trigonal PtBaGeO₆ (space group P312, trigonal) by r2SCAN -> magnitude of the Pt spin magnetic moment with spin-orbit coupling 0.51 Bohr magnetons, magnitude of the O spin magnetic moment with spin-orbit coupling 0.18 Bohr magnetons
orthorhombic WAlO₄ (space group Cmmm, orthorhombic) by r2SCAN+U -> magnitude of the W spin magnetic moment with spin-orbit coupling 0.40 Bohr magnetons
orthorhombic CrSbF₄ (space group Pmn2₁, orthorhombic) by r2SCAN+U -> magnitude of the Cr spin magnetic moment with spin-orbit coupling 2.74 Bohr magnetons
tetragonal Hf₂Gd₂O₅S₂ (space group I4/mmm, tetragonal) by r2SCAN -> magnitude of the Gd spin magnetic moment with spin-orbit coupling 6.90 Bohr magnetons
orthorhombic EuI₂ (space group Pnma, orthorhombic) by r2SCAN+rVV10 -> magnitude of the Eu spin magnetic moment with spin-orbit coupling 6.91 Bohr magnetons, total ms (with SOC) 6.98 μB per formula unit
monoclinic Hf₂MnTl₂Se₆ (space group C2/m, monoclinic) by r2SCAN+rVV10 -> magnitude of the Mn spin magnetic moment with spin-orbit coupling 4.39 Bohr magnetons